Computed values

Compound; Symmetry; Method; Result
Mo₂Ba₃O₉; No. 167; PET-OMAD-S (machine-learned potential); "Hill shear modulus 28.62 GPa; Hill-averaged Young's modulus 76.14 GPa; elastic stiffness constant C11 149.5 GPa; elastic stiffness constant C12 62.48 GPa; elastic stiffness constant C13 32.99 GPa; elastic stiffness constant C33 125.5 GPa"
Ba6SnGeO2; Fm-3m; r2SCAN; "Hill shear modulus 27.96 GPa; Hill-averaged Young's modulus 68.48 GPa; polycrystalline Poisson's ratio ν (Hill average) 0.224; isotropic aggregate V_P 3.798 km/s; v_t (polycrystal) 2.264 km/s; elastic Debye temperature θ_D 235.3 K"
PbSnGa₂Mg₈; No. 139; PET-OMat-S (machine-learned potential); "Hill shear modulus 20.37 GPa; Hill-averaged Young's modulus 52.33 GPa; maximum phonon frequency at Γ (simulation cell) 233.5 cm-1; mixing energy relative to Mg₄GaSn and Mg₄GaPb in the P4/mmm structure 0.033 meV atom⁻¹; polycrystalline Poisson's ratio ν (Hill average) 0.285; isotropic aggregate V_P 4.296 km/s"
Al₃GaP₂Sb₂; No. 8; PBEsol; "Hill shear modulus 36.68 GPa; Hill-averaged Young's modulus 93.03 GPa; polycrystalline Poisson's ratio ν (Hill average) 0.268; Vickers hardness (empirical model) 5.539 GPa; isotropic aggregate V_P 5.450 km/s"